Computed values

anatase TiO2 with 1 B for Ti and 1 Ta for Ti in 16 formula units, lowest arrangement found, stress-free, space group P1, the ideal anatase cell's axes a ≤ b
functional: PBEsol on r2SCAN+rVV10 geometries
remark: not checked against measurements
a-axis Born effective charge averaged over the B atoms: 2.98 e
mean B BEC along b: 2.27 e
Born effective charge along c averaged over all B ions: 2.88 e
a-axis Born effective charge averaged over the O atoms: -3.03 e
mean O BEC along b: -3.12 e
Born effective charge along c averaged over all O ions: -2.74 e